DFT results

Mg₂Sn₂S₃Se (R-3m, no. 166) / MS0 / density of electronic states g(E) within roughly 0.2 eV on either side of the Fermi level 0.047 states/eV per atom
BaSrLaBiO₆ (Cm, no. 8) / evGW0@r²SCAN / calculated bandgap energy 4.09 eV
BaSiO3 (P212121), -1.2% biaxial strain in the (100) plane / CHGNet 0.3.0 (machine-learned potential) / strain energy E_s 1.498 meV per atom / mean in-plane normal stress in the tension-positive convention -1.219 GPa
Na3TeF (Pm-3m), +0.5% biaxial strain in the (001) plane / revTPSS (remark: doubtful) / directional harmonic mean hole mass ⟨1/m_h*⟩⁻¹ 0.799 m0